{"formula": "charge-compensated Al/Gd co-doped polar orthorhombic ZrO2 (Pca2_1) with Al on 3.12% and Gd on 3.12% of cation sites and vacancies on 1.56% of O sites", "case": "stress-free, one quasi-random Zr30AlGdO63 cell, single domain, axis 1 the long one and 3 along the polarization as counted from fluorite", "xc": "r2SCAN meta-GGA", "remark": "not checked against measurements", "elastic stiffness constant C11 [GPa]": 308, "elastic stiffness constant C22 [GPa]": 373, "elastic stiffness constant C33 [GPa]": 373, "elastic stiffness constant C23 [GPa]": 126, "elastic stiffness constant C13 [GPa]": 93, "elastic stiffness constant C12 [GPa]": 123}
{"formula": "isolated tungsten adatom on the (110) surface of molybdenum subjected to 3% tensile biaxial strain", "xc": "RPBE", "remark": "not checked against measurements", "lowest hopping diffusion barrier [eV]": 0.699}
{"formula": "amorphous mixed oxide of indium, gallium and zinc in the atomic proportions 4:1:1", "case": "In atom (bonded to 6 O at 2.10 to 2.53 Å), defect-free, quenched sample 4", "xc": "r2SCAN with semicore states", "remark": "such values missed their lab check, which had only other elements; a learned potential made the glass", "QCC C_Q for In-115 [MHz]": -118}
{"formula": "splitting of the Si–Si linkage in Si(SiH3)F2-SiH3 (a molecular model of silicon) by the combined action of HF and ethanoic acid in water", "case": "3 further explicit waters, etchant at 1 mol/L, its parts already together, an alternative to the lowest path found, associative path", "xc": "ωB97M-V/C-PCM//B3LYP-D4", "remark": "this method missed its lab check", "Gibbs free energy barrier at 25 °C (largest rise from the reactants or any preceding minimum) [kJ/mol]": 94.2}
{"formula": "otherwise unpassivated GaN(10-10) surface", "case": "reaction Al(CH3)3(g) + NH2* → NH(Al(CH3)2)* + CH4(g) (exchange with a surface group; the two bonds swap partners) at a surface Ga atom, a neighbouring N bears H, 1.32 nm² cell", "xc": "HSE06-D3(BJ)//r2SCAN+rVV10", "remark": "not checked against measurements", "adsorption energy before reaction (negative if bound) [eV]": -2.42, "ΔE_rxn from the separated reactants to the separated products [eV]": -1.98, "energy of reaction from isolated reactants to adsorbed products, before any product desorbs [eV]": -2.10, "E_des of the gaseous product [eV]": 0.12}
{"formula": "WSi2 (tungsten silicide)", "sg": "I4/mmm", "case": "randomly distributed N interstitials, 12.2 per 100 lattice sites, atoms at rest, averaged over directions", "xc": "PBEsol + Kubo-Greenwood", "remark": "not checked against measurements; the true value may be far higher, owing to localization; the host has few or slow carriers, so it may be off severalfold; a cell changed shape, which a film might not allow", "residual resistivity ρ0 [micro-ohm cm]": 508, "ratio of residual resistivity ρ0 to defect content [μΩ cm per % of sites]": 42}
{"formula": "In2O3 (Ia-3) with Sn on 1.56% of the In sites (4.8×10²⁰ cm⁻³)", "case": "periodic array of neutral dopants, site beside 6 O, at the undoped r2SCAN lattice, site symmetry -3, no spin-orbit coupling", "xc": "TASK on r2SCAN geometries", "remark": "the same calculation in HSE06 missed its lab check; another form is close in energy, and other methods may prefer it", "EF − E_VBM [eV]": 3.368, "energy upshift ΔE of the fundamental absorption edge [eV]": 0.712, "optical effective mass of the conduction electrons [m0]": 0.346, "bare plasma frequency ωp [eV]": 1.38}
{"formula": "gas-phase reaction MoBr3 → MoBr2 + Br", "xc": "RPBE//PBE0-D3(BJ)", "remark": "not checked against measurements", "reaction enthalpy ΔrH at T = 298 K [kJ/mol]": 315.1}